With optB88-vdW//rev-vdW-DF2, we obtain for AlCl3 adsorbed on an aluminum-terminated Al3Ta(110) slab precovered with 8.6 fluorine atoms per nm² (in-plane cell area 1.4 nm²) (remark: a rough estimate, and no saddle; the path's top lies elsewhere) a ΔE_pen of the molecule through the layer, relative to the free gas-phase molecule of 0.14 eV. Calculations on the reaction SnCl2(g) + H* → SnHCl2* (insertion in a surface bond) at a surface Ge atom on Ge(001)-(2×1)-H surface (A = 2.56 nm² per surface cell) with HSE06-D3(BJ)//r2SCAN+rVV10 with a ωB97M-V cluster correction (remark: not checked against measurements; a lower path may exist) yield a barrier height referenced to the adsorbed state of 1.60 eV, an apparent barrier referenced to separated reactants of 0.79 eV, an E_a,rev of 1.53 eV and an overall reaction barrier, maximum energy rise from any state to a subsequent state of 1.60 eV. Calculations on vanadium substituting for Sn in rutile SnO2 (space group P4_2/mnm) (most stable geometry for each charge state) with HSE06 (remark: the supercell may bias an open shell's anisotropy; not checked against measurements) yield a (0/-1) charge transition level above the VBM at -1.5% hydrostatic volume change of 2.883 eV, a (0/-1) charge transition level above the VBM at +1.5% hydrostatic volume change of 2.699 eV, a Fermi level above E_V at which the stable charge state changes between 0 and -1, with -2% biaxial strain in the (001) plane of 2.952 eV, a Fermi level above E_V at which the stable charge state changes between 0 and -1, with +2% biaxial strain in the (001) plane of 2.657 eV, a (0/-1) charge transition level above the VBM at -1% strain under uniaxial stress along [100] of 2.807 eV and a (0/-1) charge transition level above the VBM at +1% strain under uniaxial stress along [100] of 2.776 eV. With r²SCAN, we obtain for P on Si's site with added H near the interface of SiO2 on Si(001) (7.8 Å into the Si from interface 1) (remark: one site in one model; not checked against measurements) a hydrogen binding energy (positive when bound, relative to the free atom) for a charge-conserving reaction at q = +1 of 0.85 eV. Calculations on Rh substituting for Ga in wurtzite GaN (charge +1, spin 1/2, about C1 symmetry, nucleus: Ga with 4 N at 1.93 to 1.99 Å, 3.24 Å from the atom with the most spin) with PBEsol on HSE06 geometries (remark: the isotropic part lacks core polarization) yield an A_iso(⁶⁹Ga) of 37.8 MHz and a ⁶⁹Ga anisotropic hyperfine parameter b (A∥ = a + 2b) of 2.41 MHz. Calculations on an O atom (bonded to 2 Ga and 1 Zn; 2.32 Å from the defect) at interstitial H (charge -1; as a hydroxyl; nearest metals Ga at 2.4 Å, Ga at 2.5 Å, Zn at 2.8 Å, Ga at 2.9 Å and Ga at 3.0 Å) in amorphous oxide of Ga and Zn in the atomic ratio 5:1 with LAK on r2SCAN geometries (remark: such values missed their lab check; a learned potential made the glass; metals trap two of the electrons; includes a lasting rearrangement of the glass) yield a ¹⁷O NMR quadrupolar coupling parameter C_Q of 4.28 MHz. Calculations on a free-standing (011) slab of polar orthorhombic (Pca21) ZrO2 with 8 cation layers (top and bottom surfaces each losing 3 O per 38 Å² cell and gaining 2 F per O lost, polar direction c) with r2SCAN+rVV10 (remark: not checked against measurements; includes the effect of the field from its faces' net charge; the bare film is only metastable) yield an E(products) − E(reactants) per O replaced by 2 F when the clean slab reacts with HF and liberates H2O of -2.171 eV. With HSE06, we obtain for V_Ga near the interface of Si3N4 on polar Al0.25Ga0.75N surfaces (at 0.7 Å into Al0.25Ga0.75N off interface 1, the Al0.25Ga0.75N (0001) metal-polar face bordering Si3N4, with bonds to 4 N) (remark: one site in one model; this method missed its lab check) a (-2/-3) charge transition level above the VBM of amorphous Si3N4 of 2.09 eV and a (-2/-3) charge transition level below the CBM of amorphous Si3N4 of 2.36 eV. Calculations on the bimolecular gas-phase exchange IrHF5 + BH3 → IrH2F4 + BH2F with PBE0-D3(BJ)//ωB97X-D3(BJ) (remark: not checked against measurements; a species has a lower, rearranged form; strong spin-orbit coupling is left out) yield a heat of reaction ΔH at 298 K of -278.8 kJ/mol. Calculations on polar orthorhombic ZrO2 (space group 29) with a cation-site Ti fraction of 12.5% ((001) film, 0% biaxial strain, Zr28Ti4O64 SQS cell, homogeneous polarization switching via Pbcm with O crossing the cation planes) with r2SCAN+rVV10 (remark: this method missed its lab check; real films switch at far lower fields) yield an intrinsic coercive field from max. dE/dP along the path, forward switching of 11.8 MV/cm and a homogeneous-switching coercive field from the path's steepest slope, backward of 11.9 MV/cm. Calculations on the reaction CH3CHCH2* → CH3CHCH* + H* on Al/Cu-terminated η2-CuAl(001) (axes b < c < a) with RPBE//rev-vdW-DF2 yield an activation energy from the adsorbed reactant of 1.30 eV and an E_TS − E(gas-phase reactant) of 0.73 eV. Calculations on a N–La defect pair (N_O–La_Zr) in ZrHfO4 (space group Pc) (polar orthorhombic phase, Hf and Zr in alternate (001) planes, charge +1, spin 1/2, on the O site with 2 Hf and 2 Zr at a mean 2.19 Å, about C1 symmetry, nucleus: O with 1 N at 1.35 Å, 1 Zr at 2.25 Å and 2 Hf at 2.33 to 2.45 Å, 1.35 Å from the atom with the most spin) with HSE06 yield an isotropic ¹⁷O hyperfine constant A_iso of -25.0 MHz, an anisotropic part b of the ¹⁷O hyperfine interaction (A∥ = a_iso + 2b) of -39.6 MHz, a quadrupolar coupling constant χ of oxygen-17 of -11.2 MHz, a η of 0.22, an atomic spin population (Voronoi partitioning) of 0.221 electrons and a site-projected net spin of s character (PAW sphere) of 0.004 electrons. Calculations on an O atom (bonded to 1 In, 1 Ga and 1 Zn; 2.90 Å from the defect) at an O vacancy with one H 3.9 Å away (charge -1; as H on metal; the missing O was bonded to 2 Ga and 1 Zn; the metals nearest to the vacant site are Ga at 1.3 Å, Ga at 2.1 Å, In at 2.1 Å, Ga at 3.3 Å and Ga at 3.4 Å) in amorphous InGaZnO_x (In/Ga/Zn molar ratio 1/2/1) with HSE06 on r2SCAN geometries (remark: such values missed their lab check; a learned potential made the glass; metals trap two of the electrons, and in HSE06 such forms are almost never as stable as charge +1) yield a ¹⁷O NMR quadrupolar coupling parameter C_Q of 5.90 MHz. With LDA, we obtain for rutile TiO2 with 1 Nd for Ti and 1 Ta for Ti in 16 formula units (lowest arrangement found, stress-free, space group Cm, the ideal rutile cell's axes a ≤ b) (remark: not checked against measurements; the rutile cell is partly reconstructed; the rutile cell can't hold a distortion that may lower it; the cell is polar, so this may be a frozen ferroelectric's response; undoped rutile TiO2 comes out much too soft; includes local shifts around the defects) an ionic contribution to the polarization based on formal charges of 10.4 μC/cm2. With r²SCAN, we obtain for an O atom (bonded to 4 Zn; to 5 Zn without the defect; 2.54 Å from the defect) at an O vacancy (charge +2; the missing O was bonded to 1 Ga and 2 Zn; nearest metals Ga at 2.4 Å, Zn at 2.7 Å, Zn at 2.7 Å, Zn at 2.7 Å and Zn at 2.8 Å) in amorphous oxide of Ga and Zn in the atomic ratio 1:5 (remark: not checked against measurements; a learned potential made the glass; without the cell's charged background, about 0.2 eV higher per unit of positive charge; with the core hole its sign may differ) an initial-state chemical shift of the O 1s binding energy from its mean in the defect-free film of 0.42 eV and an O 1s binding energy shift in the initial-state approximation, relative to the same atom without the defect of 0.24 eV. With r²SCAN, we obtain for an unsupported (010) film with a thickness of 0.62 nm, made of TiSi2 (space group Fddd) (9-atomic-layer slab, a shortest and c longest, Si termination on both sides, each cut 0.72 Å above the next Ti plane, ordered O overlayer adsorbed on the top side at a coverage of 4.9 atoms nm⁻², T = 300 K, I ∥ [10-1]) (remark: not checked against measurements; very sensitive to the Fermi level) a width-normalized ballistic conductance of 1.63 G₀/nm, a Sharvin conductance per unit cross section G_Sh/A of 0.205 ×10¹⁵ S/m², a Sharvin conductance per unit area relative to the bulk value of 0.351, a conductivity normalised by its bulk value at the same constant τ of 0.105 and a ballistic conductance normalized to the clean-film value in the same crystallographic direction of 0.440. With rev-vdW-DF2, we obtain for an ordered monolayer of the thiol C11H22S (R-SH → RS* + ½ H2, R = undec-10-enyl) on bare Rh(111) substrate (4.02 × 10¹⁴ molecules/cm², 1 per cell) (remark: this kind of calculation missed its lab check) a film thickness from the topmost atom of the uncoated substrate to the topmost atom of the monolayer, ignoring hydrogen of 11.5 Å. With transition-state theory with Eckart tunneling on ωB97M-V//ωB97X-D3(BJ), we obtain for the reaction of gaseous Pt(CH3)2(cod) with GeH4 to give PtH(CH3)(cod) and GeH3CH3 (cod: 1,5-cyclooctadiene) (remark: not checked against measurements) a base-10 logarithm of the limiting high-pressure rate constant k_∞ in cm³ molecule⁻¹ s⁻¹ at 100 °C of -31.3, a base-10 logarithm of the limiting high-pressure rate constant k_∞ in cm³ molecule⁻¹ s⁻¹ at 200 °C of -27.7, a base-10 logarithm of the limiting high-pressure rate constant k_∞ in cm³ molecule⁻¹ s⁻¹ at 300 °C of -25.4 and a base-10 logarithm of the limiting high-pressure rate constant k_∞ in cm³ molecule⁻¹ s⁻¹ at 400 °C of -23.7. Calculations on AB-type thermal ALD of Ir on the Ir(111) surface (A = Ir(hfac)(CO)2, B = HCHO) (doses: 10 Pa for 2 s then 100 Pa for 10 s, with 5 s purges, hfac: hexafluoroacetylacetonate) with a mean-field microkinetic model on r2SCAN+rVV10//rev-vdW-DF2 (worse than guessing on published processes) (remark: this model missed its lab check; the model has no sink for the precursor's carbon, so any that stays limits growth; no growth of Ir, with solid C favoured; that may be false, as this functional puts deposition too far uphill) yield a net Ir GPC at 100 °C of 0.00 atoms/nm² and a net Ir GPC at 200 °C of 0.073 atoms/nm². With harmonic transition-state theory on r2SCAN+rVV10//rev-vdW-DF2, we obtain for BH2OC(CH3)(CHC(CH3)(O))* → BH2* + acac* on Co(0001) (acac: acetylacetonate) (remark: the same calculation in rev-vdW-DF2 missed its lab check on barriers; a lower, chelated state may have been missed) a log10 of the forward rate constant in s⁻¹ at 200 °C of 4.1, a log10 of the forward rate constant in s⁻¹ at 300 °C of 5.7 and a log10 of the forward rate constant in s⁻¹ at 400 °C of 6.9. Calculations on solid Lu(C5H4SiMe3)3 (C5H4SiMe3 has SMILES C[Si](C)(C)c1cc[cH-]c1) (molecular lattice, primitive orthorhombic, sp. gr. Pbca, Z = 8) with r2SCAN-D4//rev-vdW-DF2 (remark: the same calculation in rev-vdW-DF2 missed its lab check on differences between like compounds) yield a static-lattice sublimation energy of 128.7 kJ/mol, a ΔH_subl at 298 K (est., static energy less 2RT) of 123.7 kJ/mol and a van der Waals (D4) contribution to the static-lattice sublimation energy of 96.7 kJ/mol. With optB86b-vdW on r2SCAN geometries, we obtain for Sn diffusion by exchange with a vacancy in ZrSi2 (space group Cmcm) (replacing Si, paired with a vacancy on the Si sublattice, axis lengths c < a < b, element-rich limits from the pure elements or spontaneous vacancy formation, ignoring other compounds) (remark: the same calculation in r2SCAN missed its lab check; diffusion in real samples may be far faster) a Q with thermal equilibrium vacancies (Zr-rich limit) of 0.86 eV and a Q with thermal equilibrium vacancies (Si-rich limit) of 1.87 eV. With binary-encounter-Bethe (BEB) theory on G0W0 levels//ωB97X-D3(BJ), we obtain for gaseous SiMe2(CF3) (name: dimethyl(trifluoromethyl)silicon) (remark: not checked against measurements) an electron-impact TICS at 10 eV of 0.160 Å², an electron-impact TICS at 12 eV of 0.414 Å², an electron-impact TICS at 15 eV of 1.21 Å², an electron-impact TICS at 20 eV of 3.87 Å², an electron-impact TICS at 30 eV of 8.43 Å² and an electron-impact TICS at 50 eV of 12.6 Å². Calculations on an O atom (bonded to 2 In and 2 Zn; 3.25 Å from the defect) at interstitial H (charge -1; as a hydroxyl; nearest metals Ga at 2.3 Å, Zn at 2.4 Å, In at 2.7 Å, Zn at 2.8 Å and In at 2.9 Å) in amorphous InGaZnO_x (In/Ga/Zn molar ratio 5/1/3) with r²SCAN (remark: such values missed their lab check; a learned potential made the glass; it may ionize in a larger cell; metals trap two of the electrons, and in HSE06 such forms are almost never as stable as charge +1; includes a lasting rearrangement of the glass) yield a ¹⁷O NMR quadrupolar coupling parameter C_Q of -2.77 MHz and a quadrupole asymmetry parameter η of 0.70.